r2SCAN+rVV10 run on ZnYCsTe3 (space group Cmcm) finished: √⟨u²⟩ per Cartesian component for Cs at 0 K = 0.051 angstrom, √⟨u²⟩ per Cartesian component for Y at 0 K = 0.044 angstrom, √⟨u²⟩ per Cartesian component for Zn at 0 K = 0.052 angstrom, √⟨u²⟩ per Cartesian component for Te at 0 K = 0.041 angstrom
DFT-r2SCAN run on ScMgYS4 (space group Imma) finished: √⟨u²⟩ per Cartesian component for Y at 0 K = 0.041 angstrom, √⟨u²⟩ per Cartesian component for Mg at 0 K = 0.059 angstrom, √⟨u²⟩ per Cartesian component for Sc at 0 K = 0.048 angstrom, √⟨u²⟩ per Cartesian component for S at 0 K = 0.052 angstrom
DFT-r2SCAN run on PtBaGe (space group P213) finished: √⟨u²⟩ per Cartesian component for Ba at 0 K = 0.041 angstrom, √⟨u²⟩ per Cartesian component for Pt at 0 K = 0.034 angstrom, √⟨u²⟩ per Cartesian component for Ge at 0 K = 0.042 angstrom
DFT-r2SCAN run on potassium thiocyanate (KSCN) (space group Pbcm) finished: √⟨u²⟩ per Cartesian component for K at 0 K = 0.069 angstrom, √⟨u²⟩ per Cartesian component for C at 0 K = 0.072 angstrom, √⟨u²⟩ per Cartesian component for N at 0 K = 0.084 angstrom, √⟨u²⟩ per Cartesian component for S at 0 K = 0.070 angstrom
r2SCAN+U+rVV10 run on CdI2-type VCl2 (space group P-3m1) finished: √⟨u²⟩ per Cartesian component for V at 0 K = 0.047 angstrom, √⟨u²⟩ per Cartesian component for Cl at 0 K = 0.054 angstrom
DFT-r2SCAN run on Li2PO2N (space group Cmc21) finished: √⟨u²⟩ per Cartesian component for Li at 0 K = 0.080 angstrom, √⟨u²⟩ per Cartesian component for P at 0 K = 0.038 angstrom, √⟨u²⟩ per Cartesian component for O at 0 K = 0.056 angstrom, √⟨u²⟩ per Cartesian component for N at 0 K = 0.052 angstrom
DFT-r2SCAN run on Pd2In3 (space group P-3m1) finished: √⟨u²⟩ per Cartesian component for Pd at 0 K = 0.040 angstrom, √⟨u²⟩ per Cartesian component for In at 0 K = 0.039 angstrom
DFT-r2SCAN run on HfRh2Ba3O9 (space group P-3m1) finished: √⟨u²⟩ per Cartesian component for Ba at 0 K = 0.034 angstrom, √⟨u²⟩ per Cartesian component for Rh at 0 K = 0.028 angstrom, √⟨u²⟩ per Cartesian component for Hf at 0 K = 0.027 angstrom, √⟨u²⟩ per Cartesian component for O at 0 K = 0.061 angstrom
DFT-r2SCAN run on BaZnO2 (space group P3121) finished: √⟨u²⟩ per Cartesian component for Ba at 0 K = 0.039 angstrom, √⟨u²⟩ per Cartesian component for Zn at 0 K = 0.042 angstrom, √⟨u²⟩ per Cartesian component for O at 0 K = 0.064 angstrom
DFT-r2SCAN run on ZnKP (space group P63/mmc) finished: √⟨u²⟩ per Cartesian component for K at 0 K = 0.063 angstrom, √⟨u²⟩ per Cartesian component for Zn at 0 K = 0.046 angstrom, √⟨u²⟩ per Cartesian component for P at 0 K = 0.055 angstrom
DFT-r2SCAN run on B2 RhSc finished: √⟨u²⟩ per Cartesian component for Sc at 0 K = 0.044 angstrom, √⟨u²⟩ per Cartesian component for Rh at 0 K = 0.036 angstrom
DFT-r2SCAN run on Ir2Bi4O11 (space group P-1) finished: √⟨u²⟩ per Cartesian component for Bi at 0 K = 0.031 angstrom, √⟨u²⟩ per Cartesian component for Ir at 0 K = 0.026 angstrom, √⟨u²⟩ per Cartesian component for O at 0 K = 0.058 angstrom
DFT-r2SCAN run on Ti7Ga2O6 (space group C2/m) finished: √⟨u²⟩ per Cartesian component for Ga at 0 K = 0.039 angstrom, √⟨u²⟩ per Cartesian component for Ti at 0 K = 0.040 angstrom, √⟨u²⟩ per Cartesian component for O at 0 K = 0.051 angstrom
r2SCAN+U run on Mg2Co3O8 (space group P-1) finished: √⟨u²⟩ per Cartesian component for Mg at 0 K = 0.051 angstrom, √⟨u²⟩ per Cartesian component for Co at 0 K = 0.033 angstrom, √⟨u²⟩ per Cartesian component for O at 0 K = 0.051 angstrom
r2SCAN+rVV10 run on In3CuSb2Te2 (space group P-4m2) finished: √⟨u²⟩ per Cartesian component for Cu at 0 K = 0.054 angstrom, √⟨u²⟩ per Cartesian component for In at 0 K = 0.044 angstrom, √⟨u²⟩ per Cartesian component for Sb at 0 K = 0.041 angstrom, √⟨u²⟩ per Cartesian component for Te at 0 K = 0.040 angstrom
DFT-r2SCAN run on Hf2Na5F13 (space group C2/m) finished: √⟨u²⟩ per Cartesian component for Na at 0 K = 0.067 angstrom, √⟨u²⟩ per Cartesian component for Hf at 0 K = 0.031 angstrom, √⟨u²⟩ per Cartesian component for F at 0 K = 0.066 angstrom